DFT results

Q: What does DFT-r2SCAN give for In2GaScO6 (R3)?
A: The volume per atom is 11.7 Å³ per atom.

Q: What does PET-MAD-S 1.6 (machine-learned potential) give for WTaC2 (0 1 0) (C2/m) (film 4.7 angstroms in thickness)?
A: The surface formation energy is 3.21 J/m².

Task: estimate the DFT-r2SCAN result for Ti5Zr2HfN4 (Amm2) (remark: doubtful: it includes the strain energy of another functional's geometry).
Answer: Zr3Ti5N4–Hf3Ti5N4 mixing energy (Amm2 endmembers as reference) 0.556 meV per atom

Q: What does DFT-PBEsol give for stannite-type copper zinc germanium sulfide?
A: The electron band mass is 0.10 m_e.

Task: estimate the PBE+D3(BJ) result for a neutral Se vacancy in MoW3S7Se (P3m1) (48-atom supercell, referenced to the pure elements).
Answer: energy of formation 2.69 eV

Q: What does PBE+D4 give for Ba2CaNBi (P4/mmm)?
A: The ω_max(Γ) of the simulation cell is 186.5 cm⁻¹.

Q: What does DFT-PBEsol give for NiPd2IrGe2 (0 0 1) (P-4m2) (film 6.4 angstroms in thickness)?
A: The mean distance to the closest neighbouring atom is 2.542 Å, the distance between the top and bottom atomic planes of the slab is 4.235 Å and the minimum atomic pair distance r_min is 2.498 Å.

Q: What does DFT-r2SCAN give for a neutral W vacancy in WNbS4 (P-6m2) (24-atom supercell)?
A: The D(E) averaged from about 0.4 eV below to about 0.4 eV above EF is 0.653 states/eV per atom.

Q: What does DFT-PBEsol give for TeSe5 (P1)?
A: The calculated widest gap in the density of states around EF is 0.266 eV and the calculated occupied-unoccupied gap is 0.266 eV.

Q: What does DFT-r2SCAN give for HfSnGe2Si2N8 (P1)?
A: The lattice parameter along the a axis is 5.827 Å, the unit cell dimension b is 5.856 Å and the c is 6.052 Å.

Q: What does DFT-PBE give for B20 cobalt monosilicide (0 0 1) (P2_13) (film 8.8 angstroms in thickness) (remark: doubtful: it includes the strain energy of another functional's geometry)?
A: The surface formation energy is 1.89 J/m².

Task: estimate the PBEsol+D3(BJ) result for the (110) surface of CdHgTe2 (Pmc21) (8.0 Å film).
Answer: CBM depth below vacuum 3.98 eV

Q: What does AM05 give for a neutral Sc vacancy in rock-salt ScN (Fm-3m) (32-atom cell, Sc-rich) (remark: doubtful: it includes the strain energy of another functional's geometry)?
A: The energy of formation is 9.74 eV.

Task: estimate the PBEsol+D3 result for Bi2ZnSe4 (R-3m).
Answer: volume per atom 24.8 Å³ per atom

Q: What does DFT-PBE give for Zn2SrSb2 (11-20) (P-3m1) (film 4.6 angstroms in thickness)?
A: The E_vac − E_VBM is 4.30 eV.

Task: estimate the DFT-r2SCAN result for pyrite-type copper disulfide (0 0 1) (film 11.4 angstroms in thickness).
Answer: mean distance to the closest neighbouring atom 2.149 Å, distance between the top and bottom atomic planes of the slab 9.888 Å and minimum atomic pair distance r_min 2.016 Å